Simulation summary

A surface Ta atom (bonded to 5 N, and to Cl and Ti of the adsorbate; 0.5 Å below the adsorbate-free surface's top heavy atom; one of 2 alike) beside intact adsorbed TiCl4 on distorted form of the adsorbate-free c-TaN(100) surface (adsorbed at a surface density of 0.65 × 10¹⁴ per cm²) was studied in r²SCAN ΔSCF on r²SCAN+rVV10 geometries (remark: its lab check passed, but had no case like this; the thin slab distorts; the surface is metastable, as it has a lower form; the slab is probably too thin, so it may be 0.4 eV off; its calibration, in a metal, may not carry over), where its core-level Ta 4f7/2 binding energy (from the Fermi level, calibrated to one measured line) equals 23.87 eV.